Relaxed structures from a DFT study of these cases:
- B on Si's site with added H near the interface of HfO2/SiO2 on Si0.75Ge0.25(001) strained to Si
- B on Si's site near the interface of HfO2/SiO2 on Si0.75Ge0.25(001) strained to Si

They can include metastable forms and reference structures, such as a clean host or a free molecule. Learned potentials proposed many of the starting structures, and made any amorphous part.

A periodic cell (BGe22H4Hf33O130Si99, net moment 1 μB), relaxed in r2SCAN:
289
Lattice="10.8885 0 0 0 10.8885 0 1.0626 -0.3853 38.1647" pbc="T T T"
O 2.852 2.743 0.094
O 8.32 8.114 0.142
Si 4.059 3.84 0.234
Si 9.487 9.249 0.21
Si 1.602 1.728 0.336
Si 2.008 7.035 0.3
Si 4.08 9.368 0.296
Si 7.214 6.959 0.411
Si 7.511 1.78 0.496
Si 9.152 3.55 0.499
Si 0.253 8.115 1.512
Ge 2.834 0.035 1.556
Si 8.522 0.028 1.647
Si 5.686 2.751 1.622
Ge 5.597 8.156 1.645
Ge 8.31 5.367 1.747
Si 3.078 5.484 1.65
Ge 0.075 2.731 1.778
Si 4.302 1.352 2.952
Ge 1.565 4.188 3.01
Si 9.816 6.767 2.974
Si 1.527 9.498 2.984
Ge 7.028 9.59 2.983
Si 4.343 6.782 3.125
Si 9.773 1.27 3.188
Si 6.923 4.069 3.15
Si 5.62 0.018 4.39
Ge 2.939 2.712 4.375
Si 8.353 2.69 4.445
Ge 8.409 8.135 4.366
Si 2.919 8.176 4.386
Si 5.657 5.448 4.534
Si 0.208 5.483 4.45
Si 0.264 10.82 4.486
Si 1.595 1.343 5.822
Si 6.982 1.344 5.77
Si 4.264 4.079 5.804
Si 9.741 4.072 5.798
Si 1.574 6.828 5.772
Si 7.05 6.806 5.846
Si 4.292 9.524 5.786
Si 9.747 9.495 5.791
Si 2.973 0.017 7.189
Ge 8.359 -0.023 7.157
Si 0.216 2.71 7.183
Ge 5.617 2.69 7.169
Si 8.42 5.447 7.198
Ge 2.908 5.453 7.185
Ge 11.076 8.123 7.191
Si 5.661 8.171 7.19
Si 9.74 1.345 8.543
Si 4.298 1.343 8.614
Si 1.547 4.078 8.579
Ge 7.002 4.095 8.563
Si 4.32 6.791 8.566
Si 9.739 6.774 8.627
Ge 1.575 9.54 8.563
Si 7.012 9.514 8.587
Si 11.038 -0.024 9.937
Si 2.956 2.767 9.935
Si 5.695 0.003 9.974
Ge 8.358 2.668 9.979
Si 5.633 5.441 9.977
Si 11.11 5.426 9.994
Ge 2.962 8.142 9.987
Si 8.365 8.156 9.965
Si 1.558 1.364 11.157
Si 9.695 4.089 11.306
Si 6.99 6.805 11.31
Si 4.377 9.517 11.315
Si 7 1.327 11.44
Si 4.315 4.084 11.397
Si 1.588 6.774 11.386
Si 9.697 9.516 11.374
Ge 2.959 0.064 12.545
Ge 11.057 2.639 12.574
Ge 8.296 5.42 12.744
Si 11.085 8.147 12.716
Si 8.334 -0.059 12.83
Si 5.687 2.743 12.828
Si 3.033 5.52 12.783
Ge 5.672 8.131 12.801
Ge 1.569 4.054 13.902
Si 1.652 9.543 13.904
Si 4.297 1.302 14.091
Si 9.749 1.312 14.077
Si 9.713 6.809 14.093
Si 6.882 4.204 14.274
Si 4.378 6.792 14.314
Ge 7.023 9.479 14.374
Si 2.642 2.471 15.239
Si 10.914 5.191 15.246
Si 0.539 0.157 15.318
Si 8.661 2.99 15.336
Si 3.279 8.696 15.389
Si 5.051 10.39 15.427
B 5.873 5.854 15.626
Si 8.182 7.738 15.65
O 1.567 1.348 15.756
O 9.813 4.081 15.806
O 6.985 6.672 15.889
H 0.793 5.808 16.348
O 3.087 3.27 16.574
O 8.189 2.172 16.673
O 11.171 10.222 16.715
H 5.305 -0.057 16.829
O 5.193 5.424 16.774
O 2.462 8.624 16.849
O 8.856 7.998 17.133
Si 1.264 9.351 17.695
O 6.528 3.589 18.036
Si 2.642 3.392 18.121
Si 7.883 2.718 18.168
O 1.111 3.975 18.239
Si 5.37 4.708 18.198
O 10.056 5.885 18.179
Si 9.774 7.468 18.371
O 11.192 8.251 18.393
O 9.271 3.434 18.661
O 3.88 4.269 18.724
O 2.735 1.927 18.784
Si 10.54 4.466 18.818
O 1.956 10.282 18.825
O 7.441 1.519 19.136
O 5.975 5.617 19.409
Si 2.085 0.767 19.684
O 8.994 7.711 19.802
O 0.586 1.294 20.051
O 6.679 10.069 20.136
Si 7.544 0.545 20.408
O 10.758 4.711 20.392
O 9.144 0.258 20.571
Si 6.395 5.199 20.921
O 2.939 0.546 21.034
Si 10.4 1.03 21.204
O 7.839 4.538 21.204
Si 9.197 7.978 21.392
Hf 6.007 8.794 21.461
O 5.291 4.166 21.554
O 6.389 6.657 21.657
O 10.367 8.943 21.743
O 7.099 1.192 21.812
O 3.248 5.746 21.813
Hf 9.716 4.452 21.979
O 4.158 8.218 22.046
O 10.028 2.406 22.057
O 9.329 6.569 22.248
O 7.858 8.563 22.219
O 2.873 3.124 22.309
Si 3.902 4.355 22.329
O 1.556 7.69 22.3
O 11.048 0.27 22.485
Si 3.017 7.172 22.523
O 5.397 10.265 22.732
Hf 3.161 1.018 22.94
O 11.295 4.797 23.299
Hf 0.699 9.223 23.277
O 2.59 9.942 23.448
Hf 7.579 6.617 23.486
Hf 6.588 0.83 23.695
O 4.914 1.942 23.741
O 1.599 1.803 23.878
O 3.851 4.586 23.99
O 6.473 4.987 23.973
Hf 10.442 1.528 24.106
O 8.862 4.843 24.104
O 8.416 1.965 24.169
O 3.346 7.19 24.2
O 5.881 7.593 24.201
Hf 1.856 3.815 24.318
Hf 4.443 9.174 24.278
O 11.464 7.813 24.811
Hf 10.432 6.016 24.881
O 8.728 7.431 24.942
O 10.643 10.59 24.886
O 6.226 10.125 25.048
Hf 5.041 5.901 25.138
O 3.724 0.319 25.216
Hf 7.508 3.588 25.169
O 11.008 3.055 25.409
O 1.383 5.463 25.615
O 6.587 1.649 25.706
Hf 4.547 2.177 25.878
O 2.724 2.996 26.046
O 5.591 3.991 26.086
Hf 2.158 7.298 26.16
O 3.719 8.752 26.183
O 6.703 6.249 26.48
O 3.76 6.002 26.662
O 8.611 9.748 26.677
O 9.795 5.975 26.76
Hf 6.827 -0.267 26.912
Hf 8.303 7.562 26.937
Hf 10.529 10.403 26.94
O 1.465 0.757 27.005
O 1.284 9.1 27.023
O 8 3.734 27.063
Hf 3.027 10.452 27.059
O 9.932 1.435 27.189
Hf 0.944 2.697 27.304
O 4.696 0.868 27.511
O 6.502 8.794 27.715
Hf 6.513 4.892 28.047
O 1.943 6.88 28.223
O 9.976 7.919 28.178
O 7.273 1.109 28.348
O 10.396 3.892 28.356
Hf 8.882 2.474 28.534
O 2.248 3.766 28.471
O 4.91 3.643 28.611
Hf 3.38 5.451 28.645
O 8.028 6.146 28.704
Hf 9.961 5.833 28.904
O 5.226 6.366 29.002
O 2.776 9.695 29.022
O 10.625 10.312 29.027
Hf 0.836 8.489 29.132
Hf 5.603 1.855 29.36
O 0.928 1.845 29.507
Hf 5.77 8.304 29.545
O 7.303 3.445 29.561
O 5.413 10.458 29.817
O 3.734 1.482 30.054
O 11.071 6.914 30.272
O 9.281 1.855 30.429
Hf 2.362 2.946 30.353
O 2.906 5.09 30.534
O 7.385 8.177 30.526
Hf 10.903 0.466 30.739
Hf 3.609 10.336 30.675
O 9.542 4.638 30.895
O 4.408 8.444 31.047
O 0.924 9.337 31.042
O 5.857 2.477 31.397
Hf 7.933 3.217 31.55
O 1.951 0.83 31.759
O 1.061 3.663 31.81
Si 10.581 4.477 32.113
Si 7.714 8.38 32.095
O 3.509 3.358 32.225
O 7.078 4.902 32.231
Hf 11.167 7.844 32.296
O 9.886 0.067 32.433
O 2.395 7.188 32.418
O 9.175 7.819 32.362
O 7.465 9.928 32.467
Hf 2.517 5.159 32.612
Si 4.837 2.576 32.671
O 7.813 1.681 32.789
O 11.237 5.788 32.778
O 6.504 7.565 32.913
O 3.216 9.812 32.859
O 4.264 1.094 33.045
Si 8.413 0.22 33.077
Si 2.752 0.45 33.147
O 4.727 5.918 33.094
Hf 4.057 7.926 33.116
O 9.762 3.559 33.215
Si 6.377 5.912 33.244
O 5.442 3.294 34.007
O 11.2 8.691 34.093
O 1.928 0.755 34.466
O 2.442 5.16 34.577
O 8.268 0.034 34.702
O 7.186 5.811 34.66
Si 9.981 3.406 34.875
O 3.42 7.574 34.976
O 11.509 2.858 35.217
O 8.791 2.476 35.417
O 9.639 4.884 35.42
O 9.261 7.439 35.403
O 3.49 2.514 35.49
Si 5.117 2.768 35.533
Si 10.761 8.105 35.523
Si 1.957 1.934 35.588
Si 8.49 6.03 35.616
Si 2.443 6.411 35.599
Si 7.809 1.208 35.712
O 6.196 1.535 35.666
O 11.824 6.941 35.884
O 5.451 3.757 36.791
O 10.82 9.176 36.778
O 1.861 1.244 37.052
O 2.852 5.836 37.07
O 7.877 5.952 37.12
O 8.128 0.743 37.218
H 10.714 3.604 37.347
H 5.798 9.559 37.257
O 4.028 7.886 37.983

A periodic cell (BGe22H4Hf33O130Si99, charge +1), relaxed in r2SCAN:
289
Lattice="10.8885 0 0 0 10.8885 0 1.0626 -0.3853 38.1647" pbc="T T T"
O 2.846 2.751 0.105
Si 4.051 3.85 0.222
O 8.316 8.121 0.156
Si 9.479 9.257 0.2
Si 1.593 1.737 0.323
Si 2.001 7.04 0.285
Si 4.077 9.374 0.281
Si 7.207 6.964 0.4
Si 7.504 1.786 0.479
Si 9.148 3.555 0.484
Ge 2.827 0.041 1.543
Si 0.248 8.121 1.501
Si 8.515 0.036 1.638
Si 5.681 2.757 1.611
Si 3.07 5.491 1.643
Ge 5.591 8.163 1.638
Ge 8.305 5.369 1.737
Ge 0.067 2.736 1.772
Si 4.296 1.356 2.934
Ge 1.559 4.193 2.997
Si 9.812 6.769 2.957
Si 1.522 9.503 2.97
Ge 7.022 9.596 2.971
Si 6.919 4.071 3.137
Si 4.337 6.787 3.113
Si 9.766 1.275 3.178
Si 5.611 0.021 4.38
Ge 2.934 2.714 4.363
Si 8.347 2.693 4.436
Si 0.2 5.486 4.442
Ge 8.403 8.136 4.354
Si 2.912 8.181 4.375
Si 5.653 5.45 4.519
Si 0.259 10.823 4.473
Si 1.591 1.344 5.807
Si 6.975 1.345 5.756
Si 4.261 4.08 5.786
Si 9.736 4.073 5.786
Si 1.568 6.831 5.758
Si 7.046 6.804 5.83
Si 4.285 9.525 5.773
Si 9.745 9.494 5.774
Ge 8.352 -0.027 7.143
Si 2.964 0.017 7.179
Si 0.213 2.71 7.17
Ge 5.611 2.69 7.157
Si 8.417 5.448 7.188
Ge 2.905 5.454 7.17
Ge 11.072 8.128 7.182
Si 5.653 8.164 7.173
Si 9.739 1.336 8.521
Ge 6.996 4.096 8.546
Si 4.292 1.342 8.598
Si 1.551 4.076 8.559
Si 4.309 6.792 8.554
Si 9.739 6.774 8.614
Ge 1.571 9.54 8.557
Si 7.009 9.499 8.562
Si 5.685 -0.018 9.941
Si 11.03 -0.024 9.936
Si 2.949 2.766 9.923
Ge 8.353 2.661 9.959
Si 5.626 5.437 9.965
Si 11.123 5.431 9.976
Ge 2.953 8.14 9.987
Si 8.36 8.153 9.952
Si 1.556 1.362 11.149
Si 9.72 4.068 11.261
Si 6.982 6.802 11.293
Si 4.375 9.514 11.308
Si 7.009 1.284 11.389
Si 4.309 4.082 11.383
Si 1.588 6.77 11.396
Si 9.691 9.504 11.367
Ge 2.952 0.061 12.543
Ge 11.063 2.645 12.573
Ge 8.32 5.418 12.7
Si 11.062 8.133 12.726
Si 8.329 -0.067 12.825
Si 5.668 2.677 12.765
Si 3.028 5.505 12.793
Ge 5.681 8.141 12.793
Ge 1.558 4.058 13.915
Si 1.621 9.553 13.89
Si 4.284 1.301 14.096
Si 9.76 1.298 14.058
Si 7.02 4.026 14.097
Si 9.683 6.792 14.112
Si 4.336 6.852 14.304
Ge 7.013 9.491 14.375
Si 0.541 0.166 15.332
Si 2.641 2.489 15.254
Si 10.908 5.191 15.266
Si 8.697 2.949 15.368
Si 3.237 8.743 15.395
Si 5.046 10.403 15.437
Si 8.154 7.759 15.66
O 1.571 1.355 15.757
O 9.82 4.062 15.819
B 5.654 6.205 15.825
O 6.916 6.712 15.928
H 0.792 5.817 16.357
O 3.076 3.295 16.585
O 8.16 2.167 16.689
O 11.16 10.233 16.717
H 5.305 -0.049 16.838
O 5.068 5.599 16.883
O 2.445 8.646 16.855
O 8.834 8.015 17.129
Si 1.244 9.366 17.716
O 6.486 3.669 17.923
Si 2.606 3.398 18.135
Si 7.821 2.77 18.166
O 1.072 3.98 18.231
Si 5.322 4.748 18.247
O 10.032 5.901 18.156
Si 9.749 7.48 18.378
O 11.169 8.259 18.387
O 9.216 3.475 18.646
O 2.701 1.927 18.773
O 3.845 4.27 18.75
Si 10.503 4.486 18.821
O 1.93 10.294 18.842
O 7.329 1.614 19.159
O 5.96 5.621 19.445
Si 2.058 0.782 19.707
O 8.962 7.726 19.794
O 0.562 1.317 20.06
O 6.638 10.122 20.134
Si 7.491 0.606 20.411
O 10.726 4.739 20.385
O 9.099 0.337 20.521
O 2.919 0.572 21.047
Si 6.382 5.225 20.966
Si 10.357 1.069 21.203
O 7.824 4.56 21.22
Si 9.179 8.011 21.386
Hf 5.986 8.843 21.476
O 5.274 4.189 21.577
O 6.378 6.696 21.668
O 10.365 8.971 21.695
O 7.072 1.232 21.828
O 3.238 5.776 21.811
Hf 9.702 4.488 21.998
O 4.139 8.25 22.028
O 10.004 2.447 22.055
O 9.309 6.607 22.246
O 7.848 8.61 22.211
O 2.855 3.152 22.318
Si 3.881 4.386 22.345
O 1.539 7.718 22.292
O 10.974 0.291 22.485
Si 3.002 7.204 22.518
O 5.365 10.309 22.741
Hf 3.147 1.048 22.96
O 11.282 4.834 23.299
Hf 0.672 9.248 23.265
O 2.558 9.97 23.445
Hf 7.566 6.663 23.499
Hf 6.567 0.865 23.715
O 4.897 1.983 23.757
O 1.568 1.824 23.867
O 3.826 4.624 24
O 6.458 5.03 23.969
Hf 10.414 1.55 24.115
O 8.847 4.88 24.103
O 8.392 2 24.171
O 3.331 7.227 24.194
O 5.864 7.637 24.199
Hf 1.834 3.839 24.324
Hf 4.417 9.21 24.287
O 11.448 7.84 24.802
Hf 10.416 6.046 24.891
O 8.719 7.468 24.949
O 10.623 10.613 24.887
Hf 5.025 5.938 25.138
O 6.205 10.157 25.054
O 3.701 0.349 25.208
Hf 7.488 3.624 25.169
O 10.989 3.086 25.409
O 1.367 5.492 25.619
O 6.57 1.681 25.718
Hf 4.532 2.211 25.893
O 2.703 3.019 26.044
O 5.573 4.025 26.078
Hf 2.139 7.328 26.159
O 3.701 8.782 26.185
O 6.69 6.274 26.476
O 3.744 6.036 26.66
O 8.589 9.776 26.683
O 9.778 6.001 26.765
Hf 6.802 -0.246 26.923
Hf 8.284 7.592 26.946
Hf 10.507 10.429 26.941
O 1.443 0.784 27.002
O 1.262 9.124 27.021
O 7.982 3.761 27.062
Hf 3.003 10.48 27.061
O 9.912 1.462 27.183
Hf 0.923 2.722 27.306
O 4.678 0.883 27.51
O 6.486 8.809 27.715
Hf 6.495 4.917 28.045
O 1.924 6.905 28.222
O 9.955 7.944 28.184
O 7.256 1.13 28.353
O 10.377 3.916 28.358
Hf 8.863 2.497 28.532
O 2.231 3.788 28.469
O 4.894 3.653 28.593
Hf 3.357 5.476 28.64
O 8.007 6.171 28.705
Hf 9.94 5.856 28.907
O 5.206 6.381 29
O 2.754 9.719 29.019
O 10.607 10.337 29.026
Hf 0.816 8.513 29.131
Hf 5.587 1.878 29.359
O 0.911 1.868 29.504
Hf 5.754 8.319 29.545
O 7.284 3.469 29.56
O 5.395 10.471 29.81
O 3.719 1.501 30.054
Hf 2.347 2.965 30.35
O 11.054 6.936 30.273
O 9.263 1.879 30.429
O 2.893 5.11 30.531
O 7.369 8.192 30.527
Hf 10.886 0.489 30.736
Hf 3.593 10.354 30.671
O 9.523 4.66 30.897
O 4.389 8.46 31.045
O 0.906 9.359 31.041
O 5.842 2.496 31.395
Hf 7.916 3.237 31.547
O 1.935 0.851 31.758
O 1.045 3.685 31.805
Si 10.565 4.497 32.111
Si 7.696 8.4 32.094
O 3.493 3.377 32.223
O 7.062 4.922 32.231
Hf 11.149 7.863 32.289
O 9.869 0.087 32.43
O 2.378 7.208 32.417
O 9.157 7.843 32.369
O 7.445 9.95 32.461
Hf 2.501 5.179 32.604
Si 4.82 2.595 32.667
O 7.797 1.704 32.794
O 11.22 5.808 32.779
O 6.486 7.586 32.915
O 3.202 9.831 32.857
O 4.248 1.115 33.05
Si 8.396 0.24 33.07
Si 2.737 0.469 33.142
O 4.71 5.936 33.094
Hf 4.041 7.945 33.111
O 9.75 3.576 33.214
Si 6.36 5.933 33.24
O 5.427 3.312 34.005
O 11.192 8.705 34.093
O 1.914 0.771 34.465
O 2.423 5.171 34.572
O 8.254 0.048 34.697
O 7.17 5.829 34.658
Si 9.968 3.421 34.87
O 3.405 7.589 34.977
O 11.495 2.874 35.222
O 8.783 2.49 35.425
O 9.625 4.897 35.423
O 9.249 7.453 35.41
O 3.477 2.53 35.499
Si 5.104 2.783 35.525
Si 10.752 8.116 35.517
Si 1.944 1.952 35.581
Si 8.477 6.043 35.607
Si 2.429 6.423 35.589
Si 7.796 1.222 35.702
O 6.184 1.553 35.669
O 11.813 6.956 35.896
O 5.439 3.771 36.789
O 10.807 9.19 36.776
O 1.848 1.258 37.049
O 2.842 5.841 37.062
O 7.864 5.963 37.116
O 8.114 0.748 37.211
H 5.798 9.563 37.244
H 10.724 3.617 37.343
O 4.025 7.891 37.982

A periodic cell (BGe22H4Hf33O130Si99, charge +1), relaxed in r2SCAN:
289
Lattice="10.8885 0 0 0 10.8885 0 1.0626 -0.3853 38.1647" pbc="T T T"
O 2.809 2.745 0.109
Si 4.018 3.837 0.228
O 8.272 8.119 0.156
Si 9.445 9.246 0.204
Si 1.558 1.727 0.322
Si 1.96 7.026 0.287
Si 4.03 9.367 0.283
Si 7.171 6.955 0.398
Si 7.469 1.775 0.481
Si 9.106 3.546 0.488
Ge 2.783 0.03 1.546
Si 0.203 8.102 1.503
Si 8.473 0.023 1.639
Si 5.64 2.739 1.612
Si 3.028 5.477 1.643
Ge 5.545 8.148 1.631
Ge 8.258 5.358 1.738
Ge 10.912 2.72 1.768
Si 4.251 1.344 2.938
Ge 1.511 4.179 2.994
Si 9.762 6.757 2.962
Si 1.475 9.489 2.969
Ge 6.973 9.583 2.967
Si 6.87 4.058 3.136
Si 4.287 6.778 3.112
Si 9.72 1.263 3.178
Si 5.563 0.004 4.378
Ge 2.881 2.7 4.359
Si 8.296 2.679 4.433
Si 0.148 5.467 4.438
Ge 8.348 8.122 4.351
Si 2.859 8.166 4.375
Si 5.596 5.435 4.513
Si 0.208 10.805 4.471
Si 1.534 1.33 5.804
Si 6.924 1.331 5.755
Si 4.202 4.069 5.784
Si 9.68 4.057 5.785
Si 1.508 6.815 5.756
Si 6.982 6.791 5.824
Si 4.231 9.512 5.772
Si 9.687 9.483 5.772
Ge 8.302 -0.038 7.141
Ge 5.552 2.678 7.147
Si 2.908 0.002 7.174
Si 11.04 2.687 7.165
Ge 2.842 5.437 7.165
Si 8.345 5.428 7.175
Ge 11.002 8.102 7.176
Si 5.595 8.152 7.172
Si 9.68 1.323 8.533
Ge 6.939 4.069 8.547
Si 4.248 6.772 8.546
Ge 1.502 9.523 8.54
Si 4.235 1.332 8.59
Si 1.479 4.059 8.553
Si 9.647 6.759 8.603
Si 6.954 9.49 8.559
Si 10.97 -0.055 9.929
Si 5.636 -0.022 9.93
Si 2.884 2.746 9.91
Si 11.015 5.396 9.948
Ge 8.293 2.642 9.963
Si 5.563 5.424 9.951
Ge 2.884 8.119 9.969
Si 8.285 8.137 9.961
Si 1.482 1.349 11.136
Si 9.611 4.08 11.293
Si 1.445 6.776 11.329
Si 6.894 6.788 11.301
Si 4.295 9.521 11.271
Si 6.942 1.276 11.411
Si 4.246 4.071 11.362
Si 9.617 9.492 11.377
Ge 2.894 0.053 12.519
Ge 10.974 2.612 12.539
Ge 8.237 5.437 12.716
Si 2.86 5.467 12.697
Si 10.982 8.116 12.74
Si 8.257 -0.102 12.845
Si 5.598 2.669 12.756
Ge 5.589 8.14 12.798
Ge 1.475 4.01 13.888
Si 1.605 9.51 13.871
Si 9.739 1.237 14.059
Si 4.231 1.276 14.073
Si 9.61 6.78 14.146
Si 3.929 7.043 14.066
Si 6.968 3.983 14.158
Ge 6.956 9.425 14.42
Si 2.604 2.466 15.222
Si 10.864 5.172 15.245
Si 0.526 0.132 15.317
O 5.983 4.749 15.27
Si 8.712 2.879 15.355
Si 5.015 10.408 15.448
Si 3.206 8.789 15.461
O 1.541 1.335 15.748
O 9.782 4.05 15.811
Si 8.127 7.725 15.765
O 6.89 6.728 16.202
B 6.107 5.621 16.322
H 0.771 5.802 16.318
O 3.073 3.296 16.518
O 8.181 2.159 16.711
O 11.124 10.233 16.717
H 5.238 -0.025 16.848
O 2.405 8.667 16.894
O 8.896 8.058 17.172
Si 1.231 9.442 17.751
Si 2.707 3.514 18.083
O 6.607 3.657 18.105
Si 5.516 4.875 18.145
Si 7.94 2.751 18.212
O 1.173 4.089 18.223
O 10.095 5.949 18.194
Si 9.792 7.523 18.436
O 3.959 4.47 18.519
O 11.189 8.35 18.489
O 9.349 3.469 18.632
O 2.823 2.089 18.828
Si 10.594 4.527 18.836
O 1.972 10.445 18.771
O 7.486 1.559 19.174
O 6.037 5.726 19.432
Si 2.142 0.902 19.689
O 8.989 7.741 19.844
O 0.642 1.419 20.058
O 6.745 10.09 20.145
Si 7.611 0.562 20.43
O 10.794 4.754 20.406
O 9.222 0.304 20.544
Si 6.436 5.252 20.939
O 2.994 0.607 21.017
Si 10.456 1.093 21.204
O 7.876 4.573 21.194
Si 9.212 8.02 21.435
O 5.312 4.218 21.533
Hf 6.039 8.835 21.486
O 6.434 6.7 21.691
O 7.178 1.192 21.841
O 3.266 5.781 21.809
O 10.386 8.989 21.752
Hf 9.743 4.496 22.002
O 4.188 8.247 22.026
O 10.054 2.45 22.068
O 2.907 3.158 22.3
Si 3.928 4.396 22.327
O 9.353 6.609 22.275
O 1.585 7.737 22.286
O 7.884 8.612 22.264
O 11.109 0.319 22.47
Si 3.043 7.212 22.518
O 5.414 10.307 22.741
Hf 3.197 1.058 22.943
O 11.324 4.837 23.305
Hf 0.731 9.263 23.279
O 2.624 9.981 23.438
Hf 7.601 6.659 23.523
Hf 6.62 0.857 23.719
O 4.947 1.975 23.747
O 1.635 1.843 23.882
O 3.876 4.624 23.986
O 6.497 5.019 23.975
Hf 10.473 1.564 24.109
O 8.888 4.877 24.112
O 8.446 2 24.184
O 3.369 7.231 24.194
O 5.9 7.632 24.216
Hf 1.886 3.853 24.326
Hf 4.462 9.215 24.293
O 11.495 7.846 24.806
Hf 10.457 6.052 24.895
O 10.666 10.622 24.876
O 8.762 7.471 24.963
Hf 5.061 5.932 25.142
O 6.252 10.154 25.057
O 3.748 0.349 25.218
Hf 7.53 3.62 25.177
O 11.032 3.089 25.408
O 1.407 5.496 25.623
O 6.611 1.678 25.718
Hf 4.57 2.207 25.889
O 2.748 3.031 26.05
O 5.611 4.021 26.085
Hf 2.179 7.332 26.166
O 3.737 8.786 26.191
O 6.729 6.272 26.477
O 3.781 6.035 26.663
O 8.631 9.778 26.686
O 9.819 6 26.77
Hf 6.846 -0.244 26.927
Hf 10.547 10.437 26.937
O 1.481 0.789 26.998
Hf 8.32 7.592 26.954
O 1.297 9.128 27.025
O 8.018 3.761 27.071
Hf 3.041 10.484 27.068
O 9.948 1.467 27.185
Hf 0.957 2.726 27.306
O 4.712 0.894 27.517
O 6.522 8.813 27.719
Hf 6.527 4.917 28.048
O 1.962 6.91 28.227
O 9.987 7.941 28.193
O 7.289 1.13 28.358
O 10.411 3.915 28.363
Hf 8.897 2.497 28.538
O 2.26 3.788 28.473
O 4.922 3.663 28.601
Hf 3.391 5.473 28.645
O 8.04 6.168 28.708
Hf 9.972 5.853 28.912
O 5.237 6.385 29.002
O 2.783 9.724 29.026
O 10.637 10.338 29.02
Hf 0.846 8.513 29.134
Hf 5.613 1.882 29.359
O 0.934 1.865 29.502
Hf 5.775 8.323 29.545
O 7.309 3.464 29.562
O 5.423 10.476 29.814
O 3.744 1.505 30.055
O 11.086 6.933 30.277
O 9.289 1.879 30.435
Hf 2.366 2.964 30.351
O 2.915 5.111 30.533
O 7.387 8.186 30.526
Hf 10.907 0.486 30.737
Hf 3.623 10.36 30.676
O 9.54 4.662 30.895
O 4.412 8.464 31.05
O 0.918 9.358 31.044
O 5.858 2.498 31.399
Hf 7.934 3.235 31.55
O 1.953 0.851 31.754
O 1.059 3.686 31.804
Si 10.579 4.498 32.111
Si 7.71 8.393 32.094
O 3.503 3.374 32.224
O 7.073 4.919 32.227
Hf 11.161 7.862 32.292
O 9.885 0.081 32.429
O 2.39 7.209 32.418
O 9.17 7.832 32.368
O 7.461 9.943 32.457
Hf 2.514 5.179 32.602
Si 4.832 2.595 32.667
O 7.811 1.697 32.79
O 11.232 5.807 32.782
O 6.498 7.582 32.914
O 3.215 9.83 32.86
O 4.261 1.113 33.048
Si 8.41 0.233 33.067
Si 2.748 0.468 33.142
O 4.717 5.934 33.088
Hf 4.051 7.944 33.114
O 9.757 3.575 33.21
Si 6.366 5.928 33.235
O 5.428 3.313 34.009
O 11.189 8.705 34.097
O 1.914 0.768 34.457
O 2.43 5.166 34.57
O 8.259 0.042 34.693
O 7.168 5.82 34.656
Si 9.966 3.416 34.867
O 3.411 7.58 34.979
O 11.492 2.871 35.22
O 8.778 2.485 35.419
O 9.622 4.89 35.423
O 9.245 7.444 35.409
O 3.473 2.52 35.498
Si 5.099 2.776 35.525
Si 10.746 8.11 35.517
Si 1.938 1.945 35.577
Si 8.472 6.035 35.606
Si 2.429 6.417 35.586
Si 7.792 1.216 35.695
O 6.18 1.546 35.66
O 11.813 6.953 35.889
O 5.424 3.756 36.798
O 10.79 9.176 36.783
O 1.828 1.248 37.042
O 2.827 5.826 37.061
O 7.849 5.95 37.111
O 8.099 0.741 37.206
H 5.746 9.559 37.245
H 10.68 3.608 37.345
O 3.971 7.889 37.989
